First-principles data

Compound; Symmetry; Case; Theory; Remark; Result
CH3O adsorbed on the Si-terminated (10-11) surface of hexagonal MoSi2; -; -; rev-vdW-DF2; this method missed its lab check; reaction energy to form it from the gases CH4, H2O and H2 -0.18 eV
gas-phase reaction Al(CH3)3 + Si(NH2)(OSiH3)3 → Al(CH3)2(NH2) + Si(CH3)(OSiH3)3; -; "second reactant: a molecular model of an amino group on oxide; surface modeled: silicon oxynitride"; r2SCAN-D4//ωB97X-D3(BJ); not checked against measurements; enthalpy of activation at 298 K (singlet pathway, from separated reactants) 14.0 kJ/mol
Hf(NEtMe)4 adsorbed on bare TiN(100); -; coverage 0.56 per nm², intact; r2SCAN+rVV10; -; "shortest bond from adsorbate N to surface Ti 2.33 angstrom; shortest bond from adsorbate Hf to surface N 2.29 angstrom; largest change in Hf-N bond length on adsorption 0.162 angstrom; largest change in C-N bond length on adsorption 0.027 angstrom; largest change in C-H bond length on adsorption 0.013 angstrom"
zincblende Si0.5Ge0.5; -; interstitial Fe (Fe_i), an ordered alloy, charge +1, spin 3/2, about C3v symmetry, nucleus: Fe with 4 Si at 2.45 to 2.50 Å and 6 Ge at 2.77 to 2.85 Å, part of the defect and with the most spin; DD-PBE0 on HSE06 geometries; "transition-metal guests' couplings missed their lab check; the orbital term is left out, and may be large"; "isotropic component of the ⁵⁷Fe A tensor -12.7 MHz; ⁵⁷Fe dipolar hyperfine parameter A_dip (A∥ = A_iso + 2A_dip) 2.17 MHz"
gaseous Al(SiH3)3; -; name: tris(silyl)aluminium; ωB97M-V without VV10//ωB97X-D3(BJ); not checked against measurements; orientationally averaged static electronic polarizability 19.7 Å³
amorphous InGaZnO4 of low density (5.53 g/cm³); -; "Ga atom (bonded to 4 O; 3.78 Å from the defect) at an O vacancy (charge 0; the missing O was bonded to 1 Ga and 2 Zn; nearest metals Ga at 1.4 Å, Zn at 1.8 Å, Ga at 2.9 Å, Zn at 3.1 Å and Ga at 3.8 Å)"; LAK on r2SCAN geometries; "such values missed their lab check; a learned potential made the glass"; ⁷¹Ga QCC (C_Q) -18.7 MHz
diamond cubic Si; Fd-3m; interstitial Os, charge -1, spin 1/2, about D2d symmetry, nucleus: Si with 4 Si at 2.35 to 2.36 Å, 5.95 Å from the atom with the most spin, mean of 8 alike; r2SCAN on HSE06 geometries; -; integrated spin magnetization in the atom's Voronoi volume 0.006 electrons
BPSG with an atomic ratio B:P:Si = 3:2:14 (modeled as Si28B6P4O75); -; reaction B-O + H2O → B-OH + H-O of one molecule with one B-O bond, averaged over 3 representative bonds; PBE0-D3(BJ) on r2SCAN+rVV10 geometries; "the same calculation in r2SCAN+rVV10 missed its lab check on reaction energies; the glass is a bond-switching model"; energy of reaction from the separated gas molecule and glass, negative when energetically favored -0.17 eV